Task: estimate the r²SCAN result for an In atom (bonded to 6 O; 3.63 Å from the defect) at interstitial H (charge +1; as a hydroxyl; nearest metals In at 2.6 Å, In at 2.7 Å, Ga at 3.0 Å, Ga at 3.0 Å and Zn at 3.4 Å) in glassy InGaZnO4 (remark: not checked against measurements; a learned potential made the glass; without the cell's charged background, about 0.2 eV higher per unit of positive charge; with the core hole its sign may differ).
Answer: ΔE_B(In 1s, initial state) with respect to the pristine-film In average -0.37 eV and In 1s BE shift (initial state only, same atom, defective minus pristine) -0.05 eV